Simulation summary

* brownmillerite Ca$_2$Al$_2$O$_5$: r2SCAN m$_e$*[001] 0.48 m0, b-axis electron effective mass 0.51 m0, m$_e$* along a 0.52 m0
* LaPtAl$_2$Ge in I4mm: r2SCAN K$_0$ 102 GPa
* Rb$_8$Sb$_2$S in Immm: r2SCAN+rVV10 size of the S NMR quadrupolar coupling C$_Q$ 5.73 MHz, highest NQR transition frequency for S 2.87 MHz
* RbRuCl$_6$ in R$\bar{3}$m, 99Ru Mössbauer spectrum: r2SCAN+rVV10 Ru IS vs. Ru metal -0.15 mm/s, Ru quadrupole coupling constant 0.10 mm/s, EFG V$_{zz}$ (Ru) 1.24 ×10²¹ V/m², electric field gradient asymmetry η at the ruthenium nucleus 0.00
* TaPt$_4$Be$_3$ in P4/mmm: r2SCAN nearest-neighbour Pt–Be distance 2.44 angstrom, shortest Ta–Ta distance 2.80 angstrom
* SrPaNbO$_6$ in P$\bar{3}$1c: HSE06 calculated lowest direct bandgap 5.09 eV, calculated electronic band gap E$_g$ with SOC included 4.74 eV, calculated smallest direct gap including spin–orbit coupling (SOC) 4.82 eV
* YMgBi$_2$ in P4/nmm: r2SCAN+rVV10 mean interband ε″ (800–2500 nm) 21
* Ru$_2$HfAl in P4/mmm: r2SCAN intensity reflection coefficient at 450 nm 48 %, intensity reflection coefficient at 550 nm 45 %, intensity reflection coefficient at 633 nm 41 %, intensity reflection coefficient at 650 nm 39 %
* Kurrol's salt (NaPO$_3$) in P2$_1$/c: HSE06 calculated lowest direct bandgap 7.06 eV, calculated electronic band gap E$_g$ with SOC included 7.06 eV
* PdPt$_{14}$Al in Amm2: r2SCAN bare plasma frequency ω$_{pl}$ 4.57 eV, √⟨v_F²⟩ 2.78 ×10⁵ m/s, ρ$_0$ × λ 7.74 ×10⁻¹⁶ Ω m², plasma frequency along the direction where it is lowest 2.55 eV, Drude plasma energy (maximum over directions) 5.35 eV, ρλ product along the best axis 5.92 ×10⁻¹⁶ Ω m²
* Mg8Rh2Ag in C2/m: r2SCAN volume 18.2 Å3/atom
* Hf$_4$TiZn in P4/mmm: r2SCAN EFG V$_{zz}$ (Ti) 0.25 ×10²¹ V/m², electric field gradient asymmetry η at the titanium nucleus 0.00, size of the Ti NMR quadrupolar coupling C$_Q$ 1.48 MHz, highest NQR transition frequency for Ti 0.317 MHz, EFG V$_{zz}$ (Zn) -1.49 ×10²¹ V/m², electric field gradient asymmetry η at the zinc nucleus 0.00